tetragonal Zr2IrCo (P4/mmm), Sc-for-Zr substitution, site fraction 1/16 / DFT-PBEsol (remark: not the ground state) / density of states within about 0.4 eV of the Fermi energy: 0.882 states/eV per atom / degree of spin polarisation around EF: -0.76 % / total spin moment per cell: 9.65 μB / largest local magnetic moment (spin contribution): 1.192 μB
cubic Sc2IrAg (Fm-3m), neutral Ag-on-Sc antisite defect, 32 atoms per supercell / DFT-r2SCAN / density of states within about 0.4 eV of the Fermi energy: 0.559 states/eV per atom
hexagonal Ti5Sn3 (P6_3/mcm), As-for-Sn substitution, dopant: As, 16.7% / HISS / density of states within about 0.4 eV of the Fermi energy: 0.476 states/eV per atom
Ag8AlGa5 (Pm) / DFT-r2SCAN / density of states within about 0.4 eV of the Fermi energy: 0.278 states/eV per atom / energy relative to the composition-weighted average of Ag4Al3 and Ag4Ga3 in their R3m forms: 1.398 meV per atom
monoclinic WInO4 (P2_1/c) / DFT-r2SCAN / density of states within about 0.4 eV of the Fermi energy: 0.401 states/eV per atom
Cu2NiAsS4 (I-42m), Zn substituting for Cu, 1 in 8 / r2SCAN+rVV10 / density of states within about 0.4 eV of the Fermi energy: 0.499 states/eV per atom
NbFe2Pd (P4/mmm), neutral Nb-on-Pd antisite, 32-atom cell / DFT-PBEsol / density of states within about 0.4 eV of the Fermi energy: 0.965 states/eV per atom / degree of spin polarisation around EF: -42.52 % / total spin moment per cell: 19.65 μB / largest local magnetic moment (spin contribution): 1.552 μB
rhombohedral Sc4Pt2AgZn (R-3m) / DFT-HSE06 / density of states within about 0.4 eV of the Fermi energy: 0.469 states/eV per atom
orthorhombic LaZn2In (Pmma), Ge-for-In substitution, site fraction 1/8 / DFT-r2SCAN / density of states within about 0.4 eV of the Fermi energy: 0.430 states/eV per atom
triclinic Sr5RhAg2 (P-1), Ru-for-Rh substitution, site fraction 1/4 / DFT (LDA) / density of states within about 0.4 eV of the Fermi energy: 0.644 states/eV per atom
rhombohedral Y8Si3Te3Se (R-3m), neutral Se-on-Si antisite defect, 30 atoms per supercell / DFT-HSE06 / density of states within about 0.4 eV of the Fermi energy: 0.341 states/eV per atom
rutile-type ruthenium dioxide / DFT-r2SCAN / density of states within about 0.4 eV of the Fermi energy: 0.606 states/eV per atom
orthorhombic TiTa2Ge6 (C222) / DFT-r2SCAN / density of states within about 0.4 eV of the Fermi energy: 0.289 states/eV per atom
monoclinic Y5S7 (C2/m), neutral Y vacancy (site 3 of 3), 36 atoms per supercell / DFT (LDA) / density of states within about 0.4 eV of the Fermi energy: 0.020 states/eV per atom
trigonal Ti6CN5 (P-3m1) / GAM / density of states within about 0.4 eV of the Fermi energy: 0.396 states/eV per atom
La3InSn3 (P-1), neutral La vacancy (8-fold site), 28-atom cell / DFT (LDA) / density of states within about 0.4 eV of the Fermi energy: 0.640 states/eV per atom
C15 YbPt2 / HSEsol / density of states within about 0.4 eV of the Fermi energy: 0.545 states/eV per atom
tetragonal Sr2Pd4CuSi3 (P-4m2), Sb-for-Si substitution (4-fold site), site fraction 1/12 / r2SCAN+rVV10+SOC / density of states within about 0.4 eV of the Fermi energy: 0.474 states/eV per atom
tetragonal SrRhGeSi2 (I4mm), neutral Ge vacancy, 25 atoms per supercell / DFT-PBEsol / density of states within about 0.4 eV of the Fermi energy: 0.416 states/eV per atom
rhombohedral ordered Hf0.6Zr0.2Ti0.2N (R3m), neutral Zr vacancy, 40 atoms per supercell / r2SCAN+SOC / density of states within about 0.4 eV of the Fermi energy: 0.287 states/eV per atom
Zr4CoNi (I422) / r2SCAN+rVV10 / density of states within about 0.4 eV of the Fermi energy: 1.121 states/eV per atom
tetragonal Sc4PdAg3 (P4/mmm), neutral Sc vacancy (8-fold site), 32 atoms per supercell / HSE12s / density of states within about 0.4 eV of the Fermi energy: 0.624 states/eV per atom
Co2ZnSn4 (R-3m) / DFT (LDA) / density of states within about 0.4 eV of the Fermi energy: 0.578 states/eV per atom
D019 Ti3Sn (P63/mmc), Pt substituting for Sn, 16.7% Pt / DFT-PBEsol (remark: doubtful: the average over energy may be far from the value at the Fermi level itself, and can even change the other way) / density of states within about 0.4 eV of the Fermi energy: 1.225 states/eV per atom